Computed values

When the reaction Ru(tmm)(CO)3 → RuC7H6O3* (in which its C bonds to the surface's O; Ru(tmm)(CO)3 = tricarbonyl(trimethylenemethane)ruthenium) on bare amorphous HfO2 (1.19 nm² cell) is calculated with rev-vdW-DF2//r²SCAN+rVV10 (remark: not checked against measurements; one patch of a glass that a learned potential made), the energy of the adsorbed products relative to the separated reactants is -1.08 eV.
When the reaction Al(iBu)3 → C12H26Al* + H* (by C-H scission; Al(iBu)3 = triisobutylaluminium) at a full inhibitor layer of butanethiol (bound by BuSH → C4H9S* + ½ H2; 5.7 per nm²), less one molecule per cell, on clean ruthenium (0001) surface (1.57 nm² cell) is calculated with r²SCAN+rVV10 (remark: not checked against measurements; an unconfirmed saddle), the transition-state energy referenced to the reactants at infinite separation is 0.09 eV, the activation energy E_a referenced to the adsorbed state is 0.88 eV and the E_TS(inhibited) − E_TS(uninhibited), each at its best site is 2.84 eV.
When the reaction [C5H4N]* + HfCp2Me2 → Me* + [C5H4N]Hf(C5H5)2Me* (HfCp2Me2 = bis(cyclopentadienyl)dimethylhafnium) at a full inhibitor layer of pyridine (bound by pyridine → C5H4N* + ½ H2; 4.7 per nm²), less one molecule per cell, on bare Cu(111) (1.48 nm² cell, gas at 10 Pa) is calculated with transition-state theory on optB88-vdW//r²SCAN+rVV10 (remark: not checked against measurements; an unconfirmed saddle; the product can fall back, so it assumes a further step that takes 1 s; with estimated vibrations), the lg(r_net / s⁻¹) per site, competing pathways excluded, T = 150 °C is -25.2, the lg(r_net / s⁻¹) per site, competing pathways excluded, T = 250 °C is -23.2 and the lg(r_net / s⁻¹) per site, competing pathways excluded, T = 350 °C is -21.7.
We ran rev-vdW-DF2//r²SCAN+rVV10 on the reaction O-H* + Mo(NMe2)4 → O-Mo(NMe2)3* + HNMe2 (Mo(NMe2)4 = tetrakis(dimethylamido)molybdenum) at a full inhibitor layer of bis(dimethylamino)dimethylsilane (bound by SiMe2(NMe2)2 + H* → SiC4H12N* + C2H7N; 2.1 per nm²), less one molecule per cell, on amorphous SiO2 with 4.1 OH per nm² (1.45 nm² cell) (remark: not checked against measurements; one patch of a glass that a learned potential made; the reference layer relaxed to a lower form; the slab has a lower form) and found that its transition-state energy referenced to the reactants at infinite separation is -0.08 eV, its activation energy E_a referenced to the adsorbed state is 0.57 eV, its energy of the adsorbed products relative to the separated reactants is -0.80 eV and its reaction energy from the separated reactants to the separated products is -0.49 eV.
When the reaction C4H11O3Si* + H2 → Si(nBu)(OH)3 + H* at a full inhibitor layer of butyltrihydroxysilane (bound by Si(nBu)(OH)3 → SiC4H11O3* + ½ H2; 5.6 per nm²) on bare TiN(100) slab (1.78 nm² cell, gas at 10 Pa) is calculated with transition-state theory on r²SCAN+rVV10 (remark: this method missed its lab check on layers' densities and losses; a higher saddle may lie on the way), the lg(r_net / s⁻¹) per site, competing pathways excluded, T = 150 °C is -31.7, the lg(r_net / s⁻¹) per site, competing pathways excluded, T = 250 °C is -25.0, the lg(r_net / s⁻¹) per site, competing pathways excluded, T = 350 °C is -20.5 and the lg(r_net / s⁻¹) per site, competing pathways excluded, T = 450 °C is -17.2.
We ran transition-state theory on r²SCAN+rVV10 on the reaction Hf(NEtMe)4 → C12H31HfN4* + H* (by C-H scission; Hf(NEtMe)4 = tetrakis(ethylmethylamido)hafnium) at a full inhibitor layer of aniline (bound by aniline → C6H6N* + ½ H2; 2.7 per nm²), less one molecule per cell, on clean tungsten (110) surface (1.48 nm² cell, gas at 10 Pa) (remark: not checked against measurements; an unconfirmed saddle; with estimated vibrations) and found that its Arrhenius activation energy of the reaction from the adsorbed state at 250 °C is 0.31 eV, its log10 of the pre-exponential factor for the reaction from the adsorbed state in s⁻¹ at 250 °C is 9.4, its lg(k/s⁻¹) for the reaction starting from the adsorbed state, 250 °C is 6.4, its log10 of the reverse rate constant in s⁻¹ at 250 °C is 2.5 and its log10 of the reaction probability at 250 °C is -3.3.